Nb9Fe2Ru (No. 12) (biaxially strained by +1% in the (001) plane) was studied in DFT-PBEsol (remark: without LO-TO splitting), where its highest optical phonon frequency at Γ equals 268 cm-1. NiRe2O8 (P-3m1) was studied in SCAN+rVV10, where its E_form equals -1.62 eV per atom. Within EAM (force field), Ni2Al (Cmc21) is found to have a wavenumber of the lowest-lying optical phonon at the Brillouin zone centre (negative if imaginary) of 79.80 cm-1. Within PBEsol+DMFT, Sb2CrO2Se3 (I4/mmm) is found to have a max. long-lived d moment (PM state) of 3.567 Bohr magnetons and a largest instantaneous d-shell magnetic moment of 3.760 Bohr magnetons. Within DFT-r2SCAN, BeZn4Se5 (No. 119) is found to have a unit-cell edge length a of 3.926 Å, a c of 27.99 Å, a theoretical density of 5.121 g/cm³ and an average nearest-neighbor distance of 2.397 Å. ordered LiCl0.75Br0.25 (No. 221) was studied in r2SCAN+D3(BJ), where its average volume per atom equals 17.2 Å3/atom. Within DFT (LDA), Mo4CuGa (No. 97) (remark: doubtful: it includes the strain energy of another functional's geometry) is found to have an E_form of 0.18 eV per atom. TaIrPtNi (No. 47) was studied in DFT (LDA), where its E_form equals -0.58 eV per atom.